Computed values

Task: estimate the r2SCAN+rVV10 result for a Ta$_{2}$GaC(0001)/Ni$_{3}$Sn$_{4}$(100) stack.
Answer: shortest distance across 2.41 Å

Task: estimate the r2SCAN+rVV10 result for Fm-3m YP(100) on Pnnm OsAs2(101).
Answer: shortest distance across 2.39 Å and interface dipole -0.82 eV

Q: What does r2SCAN+rVV10 give for a Sr$_{3}$SnO(111)/BiPO$_{4}$(0001) stack (remark: this method failed a lab check: work of separation)?
A: The work of separation is 2.85 J/m².

Q: What does r2SCAN+rVV10 with HSE06 band edges give for P-3m1 TiS2(0001) on R-3m MgAl2Se4(0001)?
A: The valence offset (film less substrate) is 0.08 eV and the conduction offset (film less substrate) is -1.27 eV.